Calculated properties

DFT-PBEsol gives RhZn7 in Fm-3m (on the lattice of RhPd7) (remark: doubtful) a density of states within about 0.2 eV of the Fermi energy of 0.339 states/eV per atom.
DFT-PBEsol gives InAlPSb in P2$_1$/m, No. 11 a density of states within about 0.2 eV of the Fermi energy of 0.295 states/eV per atom.